DFT results

Crystal, Case, Theory, Result
vapor-phase ligand metathesis of MoO2Br2 with SiH2Cl2 giving MoO2BrCl and SiH2BrCl, -, ωB97X-D3(BJ), Mo-Br distance (reacting bond in the first reactant) 2.38 Å; Mo-Br Mayer bond order (reacting bond in the first reactant) 1.03; Hirshfeld charge on the Mo in the first reactant 0.83 e; Si-Cl distance (reacting bond in the second reactant) 2.04 Å; Si-Cl Mayer bond order (reacting bond in the second reactant) 1.18; Hirshfeld charge on the Si in the second reactant 0.35 e
the reactant complex of the gas-phase ligand exchange MoO2Br2 + AlI3 → MoO2BrI + AlBrI2, singlet, ωB97X-D3(BJ), Mo-Br distance (bond that the reaction breaks) 2.37 Å; Mo-Br Mayer bond order (bond that the reaction breaks) 1.17; Al-I distance (bond that the reaction breaks) 2.53 Å; Al-I Mayer bond order (bond that the reaction breaks) 0.80; Mo-I distance (bond that the reaction forms) 3.13 Å; Mo-I Mayer bond order (bond that the reaction forms) 0.49
reactant complex (RC) for MoO2Br2 + SiH(NH2)3 → MoH(O)2Br + SiBr(NH2)3 in the gas phase, singlet; second reactant: a molecular model of a hydride on nitride; surface modeled: silicon nitride, ωB97X-D3(BJ), Mo-Br distance (bond that the reaction breaks) 2.50 Å; Mo-Br Mayer bond order (bond that the reaction breaks) 0.91; Si-H distance (bond that the reaction breaks) 1.48 Å; Si-H Mayer bond order (bond that the reaction breaks) 0.98; Mo-H distance (bond that the reaction forms) 3.41 Å; Mo-H Mayer bond order (bond that the reaction forms) 0.00
vapor-phase ligand metathesis of MoBr4 with Si2H6 giving MoHBr3 and SiH3SiH2Br, -, ωB97X-D3(BJ), Mo-Br distance (reacting bond in the first reactant) 2.36 Å; Mo-Br Mayer bond order (reacting bond in the first reactant) 1.17; Hirshfeld charge on the Mo in the first reactant 0.49 e; Si-H distance (reacting bond in the second reactant) 1.49 Å; Si-H Mayer bond order (reacting bond in the second reactant) 0.95; Hirshfeld charge on the Si at the reaction site in the second reactant 0.2 e
the reactant complex of the gas-phase reaction MoO2Br2 + Si(NH2)4 → MoO2(NHSi(NH2)3)Br + HBr, singlet; second reactant: a molecular model of an amino group; surface modeled: silicon nitride, ωB97X-D3(BJ), Mo-Br distance (bond that the reaction breaks) 2.52 Å; Mo-Br Mayer bond order (bond that the reaction breaks) 0.87; H-N distance (bond that the reaction breaks) 1.01 Å; H-N Mayer bond order (bond that the reaction breaks) 0.92; Mo-N distance (bond that the reaction forms) 2.39 Å; Mo-N Mayer bond order (bond that the reaction forms) 0.34
gas-phase formation of MoO2(CH3O)Br and HBr from MoO2Br2 and CH3OH by protonolysis, -, ωB97X-D3(BJ), Mo-Br distance (reacting bond in the first reactant) 2.38 Å; Mo-Br Mayer bond order (reacting bond in the first reactant) 1.03; Hirshfeld charge on the Mo in the first reactant 0.83 e; H-O distance (reacting bond in the second reactant) 0.96 Å; H-O Mayer bond order (reacting bond in the second reactant) 0.98
gaseous MoBr3, -, PBE0-D3(BJ), Mo-Br distance (centre to ligand) 2.381 Å; intrinsic atomic orbital charge on the central Mo 0.90 e; Bader charge on the central Mo 1.39 e
product complex of the gas-phase ligand exchange MoO2Br2 + Al(N(CH3)2)3 → MoO2(N(CH3)2)Br + Al(N(CH3)2)2Br, S = 0, ωB97X-D3(BJ), Mo-Br distance (bond that the reaction breaks) 4.08 Å; Mo-Br Mayer bond order (bond that the reaction breaks) 0.03; Al-N distance (bond that the reaction breaks) 4.43 Å; Al-N Mayer bond order (bond that the reaction breaks) 0.00; Mo-N distance (bond that the reaction forms) 1.90 Å; Mo-N Mayer bond order (bond that the reaction forms) 1.16
vapor-phase ligand metathesis of MoO2Br2 with BCl3 giving MoO2BrCl and BBrCl2, -, ωB97X-D3(BJ), Mo-Br distance (reacting bond in the first reactant) 2.38 Å; Mo-Br Mayer bond order (reacting bond in the first reactant) 1.03; Hirshfeld charge on the Mo in the first reactant 0.83 e; B-Cl distance (reacting bond in the second reactant) 1.74 Å; B-Cl Mayer bond order (reacting bond in the second reactant) 1.33; Hirshfeld charge on the B in the second reactant 0.16 e
gaseous MoOBr2, -, PBE0-D3(BJ), Mo-Br distance (centre to ligand) 2.412 Å; Mo-O distance (centre to ligand) 1.64 Å; intrinsic atomic orbital charge on the central Mo 1.18 e; Bader charge on the central Mo 1.78 e
vapor-phase ligand metathesis of MoBr4 with AlH3 giving MoHBr3 and AlH2Br, -, ωB97X-D3(BJ), Mo-Br distance (reacting bond in the first reactant) 2.36 Å; Mo-Br Mayer bond order (reacting bond in the first reactant) 1.17; Hirshfeld charge on the Mo in the first reactant 0.49 e; Al-H distance (reacting bond in the second reactant) 1.59 Å; Al-H Mayer bond order (reacting bond in the second reactant) 0.95; Hirshfeld charge on the Al in the second reactant 0.49 e
the transition state of the gas-phase ligand exchange MoO2Br2 + Al(C2H5)3 → MoO2(C2H5)Br + Al(C2H5)2Br, singlet path, ωB97X-D3(BJ), Mo-Br distance (breaking bond) 2.38 Å; Mo-Br Mayer bond order (breaking bond) 1.12; Al-C distance (breaking bond) 2.01 Å; Al-C Mayer bond order (breaking bond) 0.87; Mo-C distance (forming bond) 3.15 Å; Mo-C Mayer bond order (forming bond) 0.19
gas-phase reaction MoO2Br2 + SiH(OSiH3)3 → MoO2(Si(OSiH3)3)Br + HBr, second reactant: a molecular model of a hydride; surface modeled: silica, ωB97X-D3(BJ), Mo-Br distance (reacting bond in the first reactant) 2.38 Å; Mo-Br Mayer bond order (reacting bond in the first reactant) 1.03; Hirshfeld charge on the Mo in the first reactant 0.83 e; H-Si distance (reacting bond in the second reactant) 1.47 Å; H-Si Mayer bond order (reacting bond in the second reactant) 0.97
encounter complex in the gas-phase protolytic reaction of MoO2Br2 with CH3OH yielding MoO2(CH3O)Br and HBr, S = 0, ωB97X-D3(BJ), Mo-Br distance (bond that the reaction breaks) 2.45 Å; Mo-Br Mayer bond order (bond that the reaction breaks) 0.93; H-O distance (bond that the reaction breaks) 0.97 Å; H-O Mayer bond order (bond that the reaction breaks) 0.94; Mo-O distance (bond that the reaction forms) 2.40 Å; Mo-O Mayer bond order (bond that the reaction forms) 0.25